Compound, Functional, Valence offset (film less substrate) [eV], Conduction offset (film less substrate) [eV]
Cmce BaB₂Se₆(001) deposited on P3₁21 BeF₂(101̄1), r2SCAN+rVV10 with HSE06 band edges, 6.31, -2.17
P6₃/mmc BN(0001) deposited on Pnma ThS₂(001), r2SCAN+rVV10 with HSE06 band edges, -1.68, 2.18
P2/c ZnWO₄(010) deposited on Pnnm PtO₂(100), r2SCAN+rVV10 with HSE06 band edges, -1.16, 1.07
P3̄m1 MgCl₂(0001) deposited on F4̄3m CuCl(110), r2SCAN+rVV10 with HSE06 band edges, -2.99, 1.64